First-principles data

crystal  case  functional  remark  result
amorphous InGaZnO4  O atom (of a hydroxyl; neighbours Zn at 2.00 Å (which has 4 O), Zn at 2.15 Å (4 O), In at 2.18 Å (6 O); H at 0.979 Å; 0.98 Å from the defect) at interstitial H (charge +1; as a hydroxyl; nearest metals Zn at 2.5 Å, Zn at 2.5 Å, In at 2.6 Å, Zn at 2.7 Å and Ga at 3.1 Å), 1 eV broadening, energy scale calibrated to ZnO's measured peak  r2SCAN with half a core hole  not checked against measurements; a learned potential made the glass; includes a lasting rearrangement of the glass  maximum cross-section σ_max of the 1st of 2 O K-edge absorption peaks 0.63 Mb; maximum cross-section σ_max of O K-edge absorption peak 2 of 2 1.47 Mb
α-cristobalite SiO2(101) with 4.9 single silanols per nm²  In atom (in C2H6InO3; bonded to 2 C, and to O of the surface) of the adsorbed product of the step O-InMe2* + O3 → O-InMe(CH2-OOOH)* (earlier: InMe3 binds at O-H and loses Me as CH4), coverage 0.61 per nm²  r2SCAN ΔSCF on r2SCAN+rVV10 geometries  not checked against measurements; the product may have lower forms  In 3d5/2 binding energy shift relative to In bonded to 3 C in gas-phase trimethylindium 0.29 eV; initial-state part of the In 3d5/2 shift (relative to In bonded to 3 C in gaseous InMe3) 0.97 eV; final-state (screening) part of the In 3d5/2 shift (relative to In bonded to 3 C in gaseous InMe3) -0.68 eV